compound  symmetry  functional  effective mass of electrons [mₑ]
ordered WSe$_{0.25}$Te$_{1.75}$  P3m1, no. 156  optB88-vdW  0.54